Computed values

| formula | space group | case | functional | remark | result |
|---|---|---|---|---|---|
| Al4HfZr2C6 | #166 | - | PBEsol | doubtful | density of states within about 0.4 eV of the Fermi level 0.143 states/eV per atom |
| Fe5Co6Ga | Immm | - | PBEsol | - | density of states within about 0.4 eV of the Fermi level 0.764 states/eV per atom; spin polarisation near the Fermi level -54.36 %; largest spin moment on one atom 2.789 μB |
| V4AuC3 | #194 | Ni replacing Au (Ni_Au), 25% Ni-doped | HSE06 | - | density of states within about 0.4 eV of the Fermi level 0.393 states/eV per atom |
| V2CoPd | #123 | Cd replacing Pd (Cd_Pd), 1 of 8 replaced | HSE06 | - | density of states within about 0.4 eV of the Fermi level 0.658 states/eV per atom |
| CaRhAl5 | #123 | - | HSE06 | - | density of states within about 0.4 eV of the Fermi level 0.299 states/eV per atom |
| ordered Hf0.25Zr0.75TiN | #6 | - | HSE06 | - | density of states within about 0.4 eV of the Fermi level 0.362 states/eV per atom |
| SrLaCo2O5 | #123 | - | HSE03 | - | density of states within about 0.4 eV of the Fermi level 0.065 states/eV per atom; spin polarisation near the Fermi level 11.11 %; largest spin moment on one atom 2.813 μB |
| ordered In1.5Al1.5NAs2 | #156 | Ge replacing As (Ge_As) (site 3 of 4), 1 of 12 replaced | TM | - | density of states within about 0.4 eV of the Fermi level 0.126 states/eV per atom |
| NiAs-type aluminum phosphide | - | In replacing Al (In_Al), 1 of 18 replaced | PBEsol+D3 | - | density of states within about 0.4 eV of the Fermi level 0.198 states/eV per atom |
| SnSi3CGe3 | #38 | Bi replacing Si (Bi_Si) (4-fold site), 1 of 12 replaced | LDA | - | density of states within about 0.4 eV of the Fermi level 0.275 states/eV per atom |
| ordered ZrPtTe1.5Se2.5 | #6 | - | MS0 | - | density of states within about 0.4 eV of the Fermi level 0.189 states/eV per atom |
| Sc6Ag5Bi | C2/m | Lu substituting for Sc (next to 6 Ag, 2 Bi and 6 Sc), 1 in 12 | PBEsol | - | density of states within about 0.4 eV of the Fermi level 0.996 states/eV per atom |